First-principles data

Crystal & Space group & Case & Functional & Remark & Result \\
\hline
elemental Co in bulk form & P63/mmc & etch reaction Co(s) + 2 HCl(g) + CO(g) → CoCl2(CO)(g) + H2(g) & r2SCAN+rVV10 & another spin state is close in energy & overall reaction energy per atom removed 0.12 eV \\
1T-HfS$_{2}$ & P$\bar{3}$m1 & Mg substitutional on Hf (Mg$_{Hf}$) & r2SCAN+rVV10 & - & unpaired electrons (charge 0) 0.0; unpaired electrons (charge -1) 1; unpaired electrons (charge -2) 0.0 \\
AlTe/α-In$_{2}$Se$_{3}$ heterostructure (GaSe-type monolayer on polar monolayer) & - & 1×1 on 1×1 cells, the polar layer strained to fit, the polar layer's dipole towards GaSe-type AlTe, which lies on its fourfold side & r2SCAN+rVV10 & not checked against measurements & interlayer binding energy 14.72 meV/Å²; interlayer spacing between the facing atomic planes 3.300 Å; electrostatic potential step (vacuum above minus below) 1.440 V; electron transfer from the polar layer to GaSe-type AlTe -2.59 ×10¹² cm⁻² \\
amorphous form of Ga$_{2}$O$_{3}$ & - & O atom (bonded to 4 Ga; to 3 Ga without the defect; 3.49 Å from the defect) at an O vacancy holding one H (charge -1; as H on metal; the missing O was bonded to 3 Ga; nearest metals Ga at 1.3 Å, Ga at 1.6 Å, Ga at 2.6 Å, Ga at 3.5 Å and Ga at 3.5 Å) & LAK on r2SCAN geometries & such values missed their lab check; a learned potential made the glass; metals trap two of the electrons, and in HSE06 such forms are almost never as stable as charge +1 & quadrupole coupling C_Q of ¹⁷O 2.44 MHz \\
the reaction Me-amd* + HCOOH* → HMe-amd* + HCOO* on Ru(10-15) & - & HMe-amd: N,N'-dimethylacetamidine, Me-amd: N,N'-dimethylacetamidinate & RPBE//rev-vdW-DF2 & not checked against measurements & reaction energy (each species adsorbed separately) -0.72 eV \\
3C-SiC & - & native C interstitial (C$_{i}$), energetically preferred configuration in each charge state & HSE06 hybrid DFT & the spin is unsure; not checked against measurements & transition level above valence band (+1/0) 1.73 eV; pressure coefficient of the transition level's height above the valence band (+1/0) 8 meV/GPa; pressure coefficient of the transition level's depth below the conduction band (+1/0) -10 meV/GPa \\
Si in place of one W atom 2.2 Å below the W(110) surface & - & - & BEEF-vdW on rescaled rev-vdW-DF2 geometries & the same calculation in rev-vdW-DF2 missed its lab check on pure metals & substitution energy (Si taken from solid Si, W returned to solid W) 0.66 eV; segregation energy (from the like site 4.4 Å deep, negative if this site is favored) 0.13 eV \\
clean Ta(110) & - & ordered monolayer of the thiol C8H18S (R-SH → RS* + ½ H2, R = octyl), 5.21 molecules/nm², 2 per cell & rev-vdW-DF2 & - & number of gauche bonds in the tails 0 per cell; mean number of bonds to the surface 3.5 per molecule; mean bond length from the molecule's S to the surface's Ta 2.53 Å \\